Formula	System	Functional	Remark	Mean Cl-Si ICOHP (added Cl bonded to 1 Si) [eV]	Mean Cl-Si bond order ICOBI (added Cl bonded to 1 Si)
H-passivated 4H-SiC(0001̄), one H on each outermost C, after 1.0 HCl per nm² have been taken up	A = 0.98 nm² per surface cell	r²SCAN+rVV10	a rebuilt layer, which a real surface needn't reach; from a provisional projection; on the hexagonally stacked one of this polytype's two terraces	-6.73	0.79